DFT results

## one F atom replacing one O atom in amorphous Ga-Zn oxide (Ga:Zn atomic ratio 5:1), E_F = E_CBM, μ referenced to ½F2 and ½O2
HSE06 (relaxed in HSE06) results
remark: a learned potential made the glass; not checked against measurements
standard deviation of the defect formation energy across sites (q = +1): 0.39 eV
standard deviation of the defect formation energy across sites (q = -1): 0.43 eV

## an O vacancy in amorphous In-Hf-Zn oxide (In:Hf:Zn = 3:1:2), Fermi level at the conduction band minimum, against ½O2
HSE06 (relaxed in HSE06) results
remark: a learned potential made the glass; not checked against measurements
standard deviation of the defect formation energy across sites (q = +2): 0.62 eV

## H interstitial in amorphous In-Zn-O (In:Zn = 1:3), electron chemical potential at the CBM, ½H2 as the reservoir
r2SCAN meta-GGA results
remark: a learned potential made the glass; not checked against measurements
standard deviation of the defect formation energy across sites (q = +1): 0.23 eV

## H interstitial in amorphous In-Hf-O (In:Hf = 5:1), electron chemical potential at the CBM, ½H2 as the reservoir
HSE06 (relaxed in HSE06) results
remark: a learned potential made the glass; not checked against measurements; some of its traps are shallow in r2SCAN, and may ionise in a larger cell
standard deviation of the defect formation energy across sites (q = -1): 0.50 eV

## an O vacancy holding one H in amorphous SnO2, Fermi level at the conduction band minimum, against ½O2 and ½H2
HISS results
remark: a learned potential made the glass; not checked against measurements
standard deviation of the defect formation energy across sites (q = +1): 0.44 eV

## an O vacancy holding one H in amorphous Sn-Zn oxide (Sn:Zn = 1:2), Fermi level at the conduction band minimum, against ½O2 and ½H2
HSE06 (relaxed in HSE06) results
remark: a learned potential made the glass; not checked against measurements
standard deviation of the defect formation energy across sites (q = +1): 0.28 eV